[TASK] substitutional silicon (Si_Al) near the interface in an amorphous Al2O3-on-InGaZnO4 stack, both layers amorphous, 0.9 Å from interface 1 in a-Al2O3, coordinated by 4 O (remark: one site in one model; shallow levels aren't counted): most stable charge state over the full E_F range of the a-InGaZnO4 bandgap = 1 e
[r2SCAN+rVV10] free-standing (110)-oriented anatase TiO2 film (I41/amd, 12 cation layers thick), surface loading of 1 HF for every 25 Å² of each face (remark: not checked against measurements): ⟨q_Bader⟩ of cations in cation layer 1 (surface layer = 1, average of both faces) = 2.34 e, ⟨q_Bader⟩ of cations in cation layer 2 (surface layer = 1, average of both faces) = 2.33 e, ⟨q_Bader⟩ of cations in cation layer 3 (surface layer = 1, average of both faces) = 2.36 e, ⟨q_Bader⟩ of cations in cation layer 4 (surface layer = 1, average of both faces) = 2.35 e, ⟨q_Bader⟩ of cations in cation layer 5 (surface layer = 1, average of both faces) = 2.36 e, ⟨q_Bader⟩ of cations in cation layer 6 (surface layer = 1, average of both faces) = 2.36 e
[binary-encounter-Bethe (BEB) theory on G0W0 levels//ωB97X-D3(BJ)] gaseous SiH2(SMe2), name: (dimethyl sulfide)dihydridosilicon (remark: this method missed its lab check): σ_max (total electron-impact ionization) = 15.4 Å²
[rev-vdW-DF2 with spin-orbit coupling] a bilayer of H-MoSTe (S-Mo-Te from the bottom) on H-MoSTe (Te-Mo-S from the bottom) in AbA BcB stacking, sites lettered from the bottom, anions in capitals (remark: not checked against measurements): ΔE_VB at K (two highest valence bands) = 90 meV, avg. ESP at upper-layer atoms minus avg. ESP at lower-layer atoms = -89.2 mV
[r2SCAN ΔSCF on r2SCAN+rVV10 geometries] a-HfO2 (6.7 F/nm²), Hf atom (bonded to 4 N, and to F of the surface) of intact adsorbed Hf(NMe2)4, 0.84 nm⁻² coverage (remark: its lab check passed, but had no case like this; one small patch, and a learned potential made the glass; the surface is metastable, as it has a lower form; its calibration, in a metal, may not carry over; less sure for a transition metal in a compound): Hf 4f7/2 core-level binding energy (CLBE, from the surface's pre-adsorption vacuum level, aligned to one measured peak) = 21.66 eV
[r2SCAN+rVV10] unsupported w-GaN(0001) film (P6_3mc, 6 cation layers), 2×2 lateral supercell (A = 35 Å²), Cl⁻ anions added on the positive polar face and H⁺ cations on the negative one, 1 per face (remark: not checked against measurements; without spin, though a triplet is lower in r2SCAN+rVV10; it may have no barrier to the lower form; only metastable): mean cation q_Bader (cation layer 1 from the +P face) = 1.43 e, mean cation q_Bader (cation layer 2 from the +P face) = 1.61 e, mean cation q_Bader (cation layer 3 from the +P face) = 1.63 e, mean cation q_Bader (cation layer 4 from the +P face) = 1.63 e, mean cation q_Bader (cation layer 5 from the +P face) = 1.63 e, mean cation q_Bader (cation layer 6 from the +P face) = 1.65 e
[LC-ωPBE-D3(BJ)/SMD//B3LYP-D4] wet-etch step in which aqueous HF2⁻ and NH4⁺ together break the Ge-Si bond of the SiGe model GeH(OH)2-SiH3, with 3 extra water molecules treated explicitly, 1 mol L⁻¹ preassembled etchant, via an associative pathway (remark: this method missed its lab check; the change with temperature is unreliable; ωB97M-V's barriers for Ge and SiGe are far above those from measured etch rates): log10 of the per-bond transition state theory rate in s⁻¹ at 80 °C with 1 M preformed etchant complex = -13.6
[DD-r2SCAN] zinc-blende Si0.5Ge0.5, vacant silicon site next to a boron substitutional on silicon, alloy with ordered site occupancy, spin-only moment 2 μ_B at charge state -1, 1 μ_B at charge state -2 (remark: the spin is unsure; the pair isn't bound at some charges): E(−/2−) - E_VBM = 0.76 eV, E_CBM - E(−/2−) = 0.34 eV
[PBEsol on rescaled r2SCAN geometries] iridium oxide (No. 136), S bound to the O vacancy, S with 3 Ir and 1 O neighbors, incl. vacancy formation, μ_S from H2S with H2 released, μ_O from pure O (remark: not checked against measurements): solution energy without ZPE correction = 2.65 eV, energy of solution corrected for zero-point vibrations using r2SCAN frequencies = 2.60 eV
[PBEsol] the 180° domain wall on (100) in polar orthorhombic (Pca21) Zr0.75Hf0.25O2, with the tetragonal pattern reversed and the polar layers in register, cations ordered with one Hf in each 12-atom cell (remark: not checked against measurements; the functionals may have ended in unlike forms of the wall): domain wall energy = 233.5 mJ/m²
[rev-vdW-DF2] reaction IrCp(CO)2* → Ir(CO)2* + (Cp)* on Ir(111) precovered with 5.6 NH per nm², slab area 1.61 × 10⁻¹⁴ cm² per cell (remark: this method missed its lab check on clean surfaces' barriers; the layer has a lower arrangement that the search missed; the barrier may be too high, as the path starts above the reactants' lowest state; counts from the reactant's rearranged layer; the top may be too high, as its layer is in a higher form than the reactant's; the search may have missed a lower arrangement of the layer; no saddle was found on the path; it binds differently on the clean surface): coverage-induced shift of the proposed path's energy maximum (vs. clean surface, gas-phase reference) = 3.32 eV
[HSE06] w-aluminum nitride, zirconium substitutional on aluminum next to a carbon substitutional on nitrogen, charge +1, spin 1/2, about C3v symmetry, nucleus: C with 3 Al at 1.97 Å and 1 Zr at 2.10 Å, part of the defect and with the most spin: principal ¹³C hyperfine coupling constant of smallest magnitude = -10.3 MHz, middle principal component of the carbon-13 HFC tensor (ordered by magnitude) = -10.3 MHz, ¹³C hyperfine tensor eigenvalue with the largest absolute value = 168 MHz, core-polarization contribution to the ¹³C isotropic hyperfine coupling constant = -67.3 MHz
[r2SCAN] diamond-cubic germanium (No. 227), vacancy next to a substitutional indium impurity, -1 charge state, lattice parameters fixed at experimental values (remark: the ground state's spin is unsure): average net Bader charge of 2 germanium atoms at a distance of 2.8 Å from the defect centre = -0.09 e, average net Bader charge of 4 germanium atoms at a distance of 2.9 Å from the defect centre = -0.07 e, average net Bader charge of 9 germanium atoms at a distance of 4.2 Å from the defect centre = -0.02 e, average net Bader charge of 6 germanium atoms at a distance of 4.9 Å from the defect centre = 0.00 e
[r2SCAN+rVV10] Cl2 adsorption complex on an isolated two-dimensional WSe2 single layer, undissociated, 0.66 molecules/nm²: substrate deformation energy E_def,sub = 0.01 eV, adsorbate contribution to the deformation energy = 0.04 eV, interaction term of the adsorption energy, with adsorbate and surface in their deformed geometries = -0.34 eV, nonlocal correlation contribution to the adsorption energy (dispersion) = -0.13 eV, ΔZPVE upon adsorption = 0.01 eV, top harmonic vibrational wavenumber of the adsorbate = 421 1/cm
[r2SCAN+rVV10 + harmonic transition-state theory on rescaled r2SCAN geometries and vibrations] nickel monosilicide (No. 62), diffusion of interstitial phosphorus, parallel to [010], the direction of highest diffusivity, in 1 bar PH3 + 1 bar H2, treated as a dilute solid solution with no compound phases, at equilibrium P replaces one Si and pushes it off its site (remark: not checked against measurements; the lowest interstitial has a host atom off its site, which may take a high barrier to reach; in the undisturbed crystal it would dissolve less, bind to vacancies much more strongly and perhaps move faster; one saddle of the network is mostly a move of host atoms, with an assumed prefactor; reaching this path from the most stable site may cost more): log₁₀[Φ/(atoms m⁻¹ s⁻¹)] at 100 °C = -33.9, log₁₀[Φ/(atoms m⁻¹ s⁻¹)] at 400 °C = -8.8, log₁₀[Φ/(atoms m⁻¹ s⁻¹)] at 800 °C = 3.1
[rev-vdW-DF2] substitutional Sn at the Ti site 1.1 Å below the Si/Ti-terminated Ti5Si3(0001) surface (remark: metastable, as a structure with a displaced host atom lies over 1 eV lower): Sn height above the topmost atoms of the clean surface = -0.81 angstrom, shift of Sn from its lattice site = 0.32 angstrom, shortest Sn–Si distance = 2.62 angstrom, shortest Sn–Ti distance = 2.94 angstrom, net Bader charge of Sn = -0.03 e, maximum atomic displacement d_max in the host = 0.21 angstrom